Formula	Symmetry	Case	Theory	Remark	¹⁴N principal hyperfine coupling constant (smallest in magnitude) [MHz]	Nitrogen-14 hyperfine interaction tensor eigenvalue with the middle absolute value [MHz]	Largest-magnitude principal component of the nitrogen-14 hyperfine interaction [MHz]	Core-polarization contribution to the ¹⁴N isotropic hyperfine coupling constant [MHz]
β-silicon nitride	P6_3/m	S dopant on a N site (SN), charge -2, spin 1/2, on the N site with 3 Si at a mean 1.74 Å, about C1 symmetry, nucleus: N with 3 Si at 1.71 to 1.80 Å, 1.8 Å from the atom with the most spin	HSE	this charge is never the stable one	41.1	41.7	50.5	-1.93